r2SCAN meta-GGA predicts that YRhH6 (yttrium rhodium hydride) (R-3m, #166) has a cell volume per atom of 8.2 Å³/atom.
GGA-PBEsol predicts that CuAgAl2Se4 (copper silver aluminum selenide) (I-4, #82) has a K0 of 68 GPa.
r²SCAN+rVV10 gives intermetallic Sr2CaAu (P4mm, #99) a cell volume per atom of 36.6 Å³/atom.
DFT-LDA predicts that GaAl3As2PSb (Cm) has a cell volume per atom of 23.1 Å³/atom.
GFN1-xTB (tight binding) predicts that B2NP (P-4m2, #115) (P = 4 GPa) has a calculated Eg^dir of 3.418 eV.
r²SCAN+D3(BJ) gives hexagonal GaTe (P63/mmc) (+1.8% shear strain between [11-20] and [1-100]) a lowest optical-branch frequency at the BZ center (negative for an imaginary mode) of 15.92 cm^-1.
r2SCAN meta-GGA predicts that YTlS2 (yttrium thallium sulfide) (R-3m, #166) (remark: without LO-TO splitting) has an ω_max(Γ) of 271 cm^-1.
GGA-PBEsol gives Ba3Be2As4 (barium beryllium arsenide) (C2/m, #12) a modulus of rigidity (Hill average) of 29.24 GPa, a modulus of elasticity (Hill average) of 71.76 GPa, a Voigt-Reuss-Hill Poisson ratio ν_VRH of 0.227, a polycrystalline P-wave velocity of 3.956 km/s, a transverse acoustic velocity vT in polycrystalline form of 2.351 km/s and a θD from the mean sound velocity of 263.5 K.
SevenNet-l3i5 (machine-learned potential) gives RbBiIn2Cl6 (rubidium bismuth indium chloride) (R3, #146) a K0 of 14 GPa.
PET-OMAD-S (machine-learned potential) predicts that Hf2N2O (I4/mmm) has a K0 of 166 GPa.
optB88-vdW predicts that TlCu3O2 (thallium copper oxide) (P2, #3) (remark: doubtful: it includes the strain energy of another functional's geometry) has a ΔHf of -0.58 eV/atom.
HSE06 hybrid DFT predicts that CdZn2Se3 (cadmium zinc selenide) (P3m1, #156) has a calculated bandgap energy of 1.79 eV.
mBEEF predicts that intermetallic VCrIr3Co3 (P-6m2, #187) (remark: doubtful) has a D(E) averaged from about 0.2 eV below to about 0.2 eV above EF of 0.692 states/eV per atom, a spin polarization ratio near the Fermi energy of -43.04 % and a largest on-site spin moment of 2.701 μB.
WC gives ordered CdS0.6Se0.4 (R-3m, #166) a ΔHf of -0.60 eV/atom.
rVV10 gives Th3S3H3IBr2 (Cm, #8) (remark: doubtful) a me* of 1.57 m0.
optB88-vdW gives Ca2MgTe3 (calcium magnesium telluride) (Cmcm, #63) a direction-averaged hole mass mh (harmonic mean) of 0.349 m0.